Formula  Space group  Method  Surface energy σ [J/m^2]
cubic Nb3Pd(211)  Pm-3n  r²SCAN  2.39